First-principles data

Crystal	Space group	Theory	Formation enthalpy [eV/atom]	measured
CaEu2Cl6	P-3	r²SCAN	-2.73	-
La<sub>2</sub>Hf<sub>2</sub>Ta<sub>2</sub>N<sub>5</sub>	No. 160	r²SCAN	-1.51	-
Ba<sub>2</sub>OsO<sub>5</sub>	No. 123	r²SCAN	-2.21	-
CuNbS<sub>2</sub>	No. 186	PBE	-0.84	-
Ta<sub>3</sub>MnNi<sub>2</sub>Si<sub>3</sub>	No. 38	r²SCAN	-0.60	-
KC<sub>8</sub>Br	No. 11	r2SCAN+rVV10	-0.37	-
Li<sub>2</sub>BaSnS<sub>4</sub>	No. 121	vdW-DF-cx	-1.32	-
zirconia	No. 215	HSE06	-3.56	ZrO2 (monoclinic, P21/c): formation enthalpy -1100.6 kJ/mol (298 K)